compound & symmetry & method & remark & volume [Å³/atom] \\
\hline
TaMn4Au & F-43m & hybrid DFT (HSE06) & doubtful & 16.5 \\
Ca2PtAu & Amm2 & optB88-vdW & - & 23.8 \\